compound  symmetry  system  functional  result
SnPb5S5Se  Pm  +1% uniaxial strain along [100]  r²SCAN  atomic volume 27.0 A^3/atom
AuMgF5  P-1  -  AM05  ΔEf -2.12 eV/atom